First-principles data

GeSi11 in Cm, +1.2% biaxial strain in the (001) plane
functional: DFT-PBEsol
hole effective mass (harmonic mean over directions): 0.199 m₀

ordered Mg0.5Zn0.5SiO3 in No. 146
functional: DFT-PBEsol
hole effective mass (harmonic mean over directions): 2.194 m₀